Calculated properties

crystal; symmetry; case; theory; remark; result
hydroxylated α-cristobalite SiO2(101) (single silanols, 4.9 OH/nm²); -; "band of the rock of CH3 bonded to Si (mixed with the antisymmetric Si-C stretch of CH3 bonded to Si; the 2nd highest in wavenumber of 3 such; 2 modes per cell) at the reacting site before the step O-SiMe3* + Si2Cl6 → O-Si(SiCl3)Cl2* + SiMe3Cl (earlier: SiMe3(NMe2) binds at O-H and loses NMe2 as HNMe2; SiCl3 = trichlorosilyl), 1.6 nm² surface cell"; DFT-PBEsol; such values missed their lab check in r2SCAN+rVV10; intensity-weighted band center in the harmonic approximation 740 cm^-1
hydroxylated α-Al2O3(0001) surface with 15.3 bridging OH groups per nm²; -; band of the O-H stretch of hydrogen-bonded OH bonded to two Al (3 modes per cell) at the reacting site after the step O-H* + SiCl4 → O-SiCl3* + HCl, 1.4 nm² surface cell; DFT-PBEsol; "such values missed their lab check in r2SCAN+rVV10; the product may have lower forms"; intensity-weighted band center in the harmonic approximation 3626 cm^-1
bare Cu(111) surface; -; "band of the bend of CH bonded to two C and Cu (the 8th highest in wavenumber of 8 such; one mode per cell) at the reacting site after the step RuCp2 → Ru(C5H5)* + C5H5*, 0.9 nm² surface cell"; rev-vdW-DF2; "such values missed their lab check in r2SCAN+rVV10; the product may have lower forms"; harmonic normal-mode frequency 679 cm^-1
H2S-covered zinc-blende ZnS(110) (one molecule per topmost Zn, degree of dissociation into SH and H equal to 1/3); -; "band of the rock of SH2 bonded to Zn (mixed with the wag of SH2 bonded to Zn; the lower in wavenumber of 2 such; one mode per cell) at the reacting site after the step S-H* + HfCl4 → S-HfCl3* + HCl, 1.2 nm² surface cell"; r2SCAN+rVV10; the product may have lower forms; "harmonic normal-mode frequency 581 cm^-1; harmonic frequency of the deuterated isotopologue (D replacing H) 416 cm^-1"
bare Ru(0001); -; "band of the scissor of CH2 bonded to C and Ru (mixed with the antisymmetric deformation of CH3 bonded to Pt; C-C stretch of CH2 bonded to C and Ru; one mode per cell) at the reacting site after the step Pt(MeCp)Me3 → C9H15Pt* + H* (Pt(MeCp)Me3 dissociates at a C-H bond of the ring's methyl), 1.0 nm² cell"; r2SCAN+rVV10; "such values missed their lab check in r2SCAN+rVV10; the product may have lower forms"; harmonic normal-mode frequency 1453 cm^-1
α-quartz GeO2; -; N(O)–N(O) center, charge +1, C1 symmetry, local vibrational mode: the 2nd highest of 5, in a phonon gap; HSE06 at r2SCAN's lattice; its lab check passed, but had no case like this; mode frequency (harmonic) 828 cm^-1
4H-SiC; P63mc; Mg on Si's site next to interstitial C, 4H polytype, charge +1, Cs symmetry, local vibrational mode: the highest of 8, shared by the defect's Mg and C; DFT-r2SCAN; -; "mode frequency (harmonic) 1051 cm^-1; harmonic frequency with ¹³C substituted for ¹²C at the defect C atom 1034 cm^-1; harmonic mode frequency ω (defect Mg as ²⁶Mg instead of ²⁴Mg) 1047 cm^-1; harmonic vibrational frequency with carbon-13 substituted for carbon-12 at a neighboring site 1.52 Å from the defect's carbon atom 1042 cm^-1"
wurtzite ZnO; P63mc; Si on Zn's site next to Sn on Zn's site, charge +2, Cs symmetry, local vibrational mode: the 6th highest of 6, mostly of atoms other than the defect's Si, in a phonon gap; DFT-r2SCAN; its lab check passed, but had no case like this; "mode frequency (harmonic) 282 cm^-1; wavenumber ν̃ in the harmonic approximation (Si-30 replacing Si-28 on the defect's Si site) 281 cm^-1"
half a monolayer of O in threefold-hollow sites on Mo(110), 2×1; -; band of the antisymmetric deformation of CH3 bonded to N (3 modes per cell) at the reacting site after the step SiMe3(NMe2) → SiMe3* + NMe2*, 1.1 nm² surface cell; r2SCAN+rVV10; "such values missed their lab check in r2SCAN+rVV10; the product may have lower forms"; "intensity-weighted band center in the harmonic approximation 1476 cm^-1; harmonic frequency of the deuterated isotopologue (D replacing H) 1058 cm^-1"
hydroxylated monoclinic HfO2(-111), with 2.3 terminal OH and 2.3 bridging OH per nm²; -; "band of the Zr-O stretch of O bonded to two Hf and Zr (mixed with the skeletal bend at Hf bonded to Cl and six O; one mode per cell) at the reacting site after the step O-H* + ZrCl4 → O-ZrCl3* + HCl, 1.3 nm² cell"; r2SCAN+rVV10; "such values missed their lab check in r2SCAN+rVV10; the product may have lower forms"; "harmonic normal-mode frequency 655 cm^-1; harmonic frequency of the deuterated isotopologue (D replacing H) 662 cm^-1"
β-Si3N4(0001) functionalized with NH2 at 6.0/nm² and NH at 6.0/nm²; -; loss peak (mostly the bend of NH bonded to two Si) in the infrared difference spectrum (after less before, reacting groups only, field normal to the surface, 20 cm-1 line width) of the step N-H* + HfI4 → N-HfI3* + HI, 1.5 nm² surface cell; r2SCAN+rVV10; "such values missed their lab check in r2SCAN+rVV10; the product may have lower forms"; harmonic normal-mode frequency 1232 cm^-1
zinc blende SiGe; -; F(i)–O(i) center, an ordered alloy, charge +1, Cs symmetry, local vibrational mode: the 3rd highest of 5, mainly a stretch of Ge-O; DFT-r2SCAN; -; "mode frequency (harmonic) 575 cm^-1; harmonic vibrational frequency (64-site supercell, single k-point) 576 cm^-1; ω_harm (¹⁶O→¹⁸O at defect O) 556 cm^-1; harmonic frequency with one ²⁸Si atom 1.61 Å from the defect's O replaced by ³⁰Si 569 cm^-1"
2H-WSe2; P63/mmc; P on Se's site next to Ta on W's site, 2H polytype, at the measured lattice, charge 0, Cs symmetry, local vibrational mode: the 3rd highest of 3, mainly a stretch of Ta-P; RPBE; -; mode frequency (harmonic) 339 cm^-1
zinc blende GaAs; F-43m, no. 216; Be(Ga)–N(As) center, charge -1, C3v symmetry, local vibrational mode: the highest of 4, shared by the defect's N and Be; DFT-r2SCAN; -; "mode frequency (harmonic) 531 cm^-1; harmonic vibrational frequency (64-site supercell, single k-point) 541 cm^-1; localised-mode wavenumber in the harmonic approximation for ¹⁵N rather than ¹⁴N on the defect's N site 520 cm^-1"
zinc-blende AlAs; F-43m; Be on Al's site next to Si on Al's site, charge 0, Cs symmetry, local vibrational mode: the 2nd highest of 3; HSE06 at r2SCAN's lattice; -; harmonic vibrational frequency (64-site supercell, single k-point) 464 cm^-1
clean Si(001)-2×1; -; gain peak (mostly the Si-H stretch of SiH bonded to Ge and two Si) in the infrared difference spectrum (after less before, reacting groups only, field normal to the surface, 20 cm-1 line width) of the step SiHCl3(g) → SiCl3* + H* (at the two atoms of one dimer (bare Si and bare Ge)), 2.4 nm² cell; r2SCAN+rVV10; the product may have lower forms; harmonic normal-mode frequency 2170 cm^-1
cubic BAs; F-43m, no. 216; H(i) center, charge -1, C3v symmetry, local vibrational mode: the 3rd highest of 4, mostly of atoms other than the defect's H, 2-fold degenerate; HSE06 at r2SCAN's lattice; may lie within the host's longitudinal optical band; harmonic vibrational frequency (64-site supercell, single k-point) 745 cm^-1
2H-AlN; -; Sc(Al)–N(i) center, charge -3, Cs symmetry, local vibrational mode: the highest of 3, mostly of atoms other than the defect's N; DFT-r2SCAN; -; "mode frequency (harmonic) 1093 cm^-1; harmonic vibrational frequency (72-site supercell, single k-point) 1077 cm^-1; localised-mode wavenumber in the harmonic approximation for ¹⁵N rather than ¹⁴N on the defect's N site 1090 cm^-1; harmonic frequency with ¹⁵N substituted for ¹⁴N at an N site 2.28 Å from the defect N atom 1066 cm^-1"
HfSiO4; I41/amd, no. 141; Si(Hf)–Si(Hf) center, charge +3, C1 symmetry, local vibrational mode: the 2nd highest of 4 found about its light atoms, in a phonon gap; DFT-r2SCAN; "its lab check passed, but had no case like this; further local modes may be missing"; "mode frequency (harmonic) 747 cm^-1; harmonic vibrational frequency ω after ²⁸Si-to-³⁰Si isotopic substitution of the defect's two Si atoms 742 cm^-1"
bare W(110) surface; -; band of the Mo-Cl stretch of Cl bonded to Mo (one mode per cell) at the reacting site before the step MoO2Cl* → MoO2* + Cl* (earlier: MoO2Cl2 dissociates at its bond to Cl), 1.1 nm² surface cell; DFT-PBEsol; "such values missed their lab check in r2SCAN+rVV10; other bonds also changed, which the equation doesn't show"; harmonic normal-mode frequency 380 cm^-1
bare Ir(111); -; band of the C-H stretch of CH bonded to two C, Ir and Pt (2 modes per cell) at the reacting site after the step Pt(MeCp)Me3 → C9H15Pt* + H* (Pt(MeCp)Me3 dissociates at a C-H bond of the ring's methyl), 1.0 nm² cell; rev-vdW-DF2; "such values missed their lab check in r2SCAN+rVV10; the product may have lower forms"; intensity-weighted band center in the harmonic approximation 3080 cm^-1
bare Al(111) surface; -; "band of the Mo-F stretch of F bonded to Al and Mo (the 2nd highest in wavenumber of 3 such; one mode per cell) at the reacting site after the step MoF6 → MoF5* + F*, 1.1 nm² surface cell"; r2SCAN+rVV10; "such values missed their lab check in r2SCAN+rVV10; the product may have lower forms"; harmonic normal-mode frequency 381 cm^-1
bare Co(0001) surface; -; "band of the bend of CH bonded to two C (mixed with the bend of CH bonded to two C and two Co; the highest in wavenumber of 3 such; one mode per cell) at the reacting site after the step aniline → NHPh* + H* (aniline dissociates at a bond to H), 0.8 nm² surface cell"; rev-vdW-DF2; "such values missed their lab check in r2SCAN+rVV10; the product may have lower forms"; harmonic normal-mode frequency 954 cm^-1
MgO; Fm-3m; Ga on Mg's site next to interstitial H, charge -2, C3v symmetry, local vibrational mode: the 2nd highest of 2, 2-fold degenerate; DFT-r2SCAN; -; "mode frequency (harmonic) 1639 cm^-1; harmonic vibrational frequency (78-site supercell, single k-point) 1639 cm^-1; harmonic wavenumber with deuterium substituted for the hydrogen atom of the defect 1179 cm^-1"